In the lab, HgS (cinnabar, P3121) shows a longitudinal speed of sound of 2.4 km/s and a transverse speed of sound of 1.27 km/s. In the lab, HgS (phase not stated) shows a Debye temperature of 152 K (calorimetric, extrapolated to 0 K).
Q: What does Stillinger-Weber (force field) give for beta-mercury sulfide (F-43m, cubic)?
A: The longitudinal speed of sound in a polycrystal is 3.622 km/s, the transverse speed of sound in a polycrystal is 1.775 km/s and the elastic Debye temperature is 202.6 K.

Q: What does PET-OMAD-S+D3(BJ) (machine-learned potential) give for Au3K2CsAs2 (R-3m, rhombohedral)?
A: The elastic constant C44 is 14.41 GPa, the highest zone-centre vibration of the computed cell is 238.1 cm⁻¹, the Poisson's ratio (Hill average) is 0.314, the longitudinal speed of sound in a polycrystal is 2.643 km/s, the transverse speed of sound in a polycrystal is 1.376 km/s and the elastic Debye temperature is 155.3 K.

Task: estimate the HSE06 result for In2Ru4WTa (R-3m, rhombohedral) (1 + 1 superlattice).
Answer: volume 15.5 Å³/atom

Q: What does MS0 give for BiSbNb2O8 (Cm, monoclinic) (1 + 1 superlattice) (remark: doubtful: it includes the strain energy of another functional's geometry)?
A: The energy of formation is -2.21 eV/atom.